Compound; Space group; System; Theory; Distance from the K atom to its nearest neighbour, N (charge +2) [Å]; Displacement of the K atom from the lattice site (charge +2) [Å]; Distance from the K atom to its nearest neighbour, N (charge +1) [Å]; Displacement of the K atom from the lattice site (charge +1) [Å]; Distance from the K atom to its nearest neighbour, N (charge 0) [Å]; Displacement of the K atom from the lattice site (charge 0) [Å]
GaAl7N8; Cm; K on Ga's site, an ordered alloy; HSE06 hybrid DFT; 2.33; 0.02; 2.31; 0.10; 2.30; 0.17